DFT results

formula & symmetry & theory & shear modulus [GPa] & elastic modulus (E) [GPa] \\
\hline
La2Co intermetallic & I4/mcm, #140 & r2SCAN meta-GGA & 17 & 45 \\
Sr7Cu16HgO24 (strontium copper mercury oxide) & Pmm2, #25 & r2SCAN+U & 42 & 110 \\
AsGeLaO6 & P312, #149 & r2SCAN meta-GGA & 71 & 187 \\
C8Hf2O8YZr10 & C2/m, #12 & r2SCAN meta-GGA & 98 & 238 \\
Cs2Pt3In5 intermetallic & R-3m, #166 & r2SCAN+rVV10 & 25 & 61 \\
V2Re intermetallic & I4/mmm, #139 & DFT-LDA & 133 & 345 \\
Ni2IrPt intermetallic & R-3m, #166 & r2SCAN meta-GGA & 112 & 292 \\
TiNi2Hg intermetallic & Pmma, #51 & r2SCAN meta-GGA & 44 & 122 \\
ordered KIn0.5Ga0.5Te2 & I-42m, #121 & r2SCAN+rVV10 & 14 & 35 \\
MoB4 (molybdenum boride) & P6_3/mmc, #194 & r2SCAN+rVV10 & 228 & 542 \\
GaLiMg2N4Sr2 & P2_1/m, #11 & r2SCAN meta-GGA & 74 & 179 \\
Hf3MoO9 & P-1 & r2SCAN meta-GGA & 65 & 167 \\